| Formula | Case | Theory | Remark | Result |
|---|---|---|---|---|
| (101) surface of α-cristobalite SiO2 with 4.9 Q³ silanols/nm² | band of the O-H stretch of hydrogen-bonded OH bonded to Si (one mode per cell) at the reacting site after the step O-HfCl3* + iPrOH → O-HfCl2(OiPr)* + HCl (earlier: HfCl4 binds at O-H and loses Cl as HCl), 1.6 nm² cell | DFT-PBEsol | not checked against measurements; another conformer than in r2SCAN+rVV10; the product may have lower forms; rough, from few k-points | infrared intensity (per cell, summed over both in-plane directions) 820 km/mol |
| H-terminated Si(110) (one H per surface Si atom) | band of the symmetric Si-C stretch of CH3 bonded to Si (one mode per cell) at the reacting site after the step Si-H* + SiMe3(NMe2) → Si-SiMe3* + HNMe2, 1.3 nm² cell | r²SCAN+rVV10 | not checked against measurements; the product may have lower forms | infrared intensity (per cell, field normal to the surface) 6.7 km/mol |
| β-phase Si3N4 (0001) surface with areal densities of 6.0 NH2/nm² and 6.0 NH/nm² | band of the scissor of BH2 bonded to B and N (2 modes per cell) at the reacting site after the step N-H* + B2H6 → N-B2H5* + H2, 1.5 nm² cell | rev-vdW-DF2 | not checked against measurements; the product may have lower forms | infrared intensity (per cell, field normal to the surface) 6.8 km/mol |